DFT results

Formula & Space group & Functional & States at the Fermi level [per eV per atom] \\
\hline
Cs2RhBr6 & Fm-3m, no. 225 & r2SCAN+rVV10 & 0.46 \\
NbMnFe4 & F-43m, no. 216 & DFT (r2SCAN) & 0.43 \\
Sc3Au2In3 & P-62m & DFT (r2SCAN) & 0.49 \\
In12Bi3Sb & P4/mmm, no. 123 & r2SCAN+rVV10 & 0.48 \\
Ba5In2Bi6 & Pbam & r2SCAN+rVV10 & 0.038 \\
La2Y3Rh2 & C2/m, no. 12 & DFT (r2SCAN) & 0.90 \\
Sn2SbAs & R3m, no. 160 & r2SCAN+rVV10 & 0.40 \\
Sr9Pb3N2 & P-3m1, no. 164 & DFT (r2SCAN) & 0.47 \\
Sr2Pt3CuAl4 & P-4m2, no. 115 & DFT (r2SCAN) & 0.48 \\
Ag3Sn4Se8 & C2/m, no. 12 & r2SCAN+rVV10 & 0.33 \\
Zr8C2N3 & C2/m, no. 12 & DFT (r2SCAN) & 0.48 \\
Ag4ZnAl3 & I4/mmm, no. 139 & DFT (r2SCAN) & 0.29 \\
GaCr4S8 & F-43m, no. 216 & DFT (r2SCAN) & 0.72 \\
MgRh3Ga2 & P4/mmm, no. 123 & DFT (r2SCAN) & 0.21 \\
Pt12Al3Sb & P4/mmm, no. 123 & DFT (r2SCAN) & 0.44 \\
Ti12MoSn3 & Pmmm, no. 47 & DFT (r2SCAN) & 0.72 \\
LaIr2P2 & P4/nmm, no. 129 & DFT (r2SCAN) & 0.37 \\
Au10Al2Bi & Fmmm, no. 69 & DFT (r2SCAN) & 0.30 \\
Fe3Rh3Ir2 & Pmmm, no. 47 & DFT (r2SCAN) & 0.75 \\
SrMgAgAu2 & I-4m2, no. 119 & DFT (r2SCAN) & 0.35 \\
Co4Ir3 & P-1 & DFT (r2SCAN) & 0.93 \\
Y2Cu3Al & Fmmm, no. 69 & DFT (r2SCAN) & 0.68 \\
Pd6PtCu2 & P42/mnm, no. 136 & DFT (r2SCAN) & 0.97 \\
CeNiAl4 & Cmcm, no. 63 & DFT (r2SCAN) & 0.53 \\